First-principles data

Within r²SCAN+rVV10, Te(P) (site 4 of 4) in B3P2Sb (P3m1) (site fraction 1/16) is found to have a computed highest occupied to lowest unoccupied eigenvalue gap of 0.000 eV.
Sn(V) in calcium metavanadate (C2/m) (site fraction 1/6) was studied in TPSSh, where its computed highest occupied to lowest unoccupied eigenvalue gap equals 1.896 eV, its net spin magnetic moment per cell equals 1 μ_B and its maximum site-projected spin moment equals 0.736 μ_B.